Calculated properties

When tetragonal SnDyO in P4/nmm, tetragonal is calculated with r²SCAN (remark: not the ground state), the energy of formation is -2.30 eV/atom.
When tetragonal AlAg6Co in P4/mmm, tetragonal is calculated with SOGGA (remark: doubtful: it includes the strain energy of another functional's geometry), the energy of formation is 0.12 eV/atom.